Simulation summary

4H-SiC, P interstitial defect, 4H structure, net charge +3
functional: r2SCAN
distance between P and its 3 nearest C neighbours: 1.81 angstrom
k$_{stretch}$(P–C) for the 3 nearest C atoms: 10.9 eV/Å²
distance between P and its 3 nearest Si neighbours: 2.34 angstrom
k$_{stretch}$(P–Si) for the 3 nearest Si atoms: 7.9 eV/Å²
P–Si distance (4th to 6th nearest Si atoms): 2.37 angstrom
bond-stretching force constant k between P and its 4th through 6th closest Si atoms: 9.3 eV/Å²